{"compound": "Ca2NbO6Sc", "space_group": "R-3", "method": "SevenNet-l3i5 (machine-learned potential)", "remark": "without LO-TO splitting", "maximum zone-center phonon frequency (no LO-TO splitting) [cm⁻¹]": 778}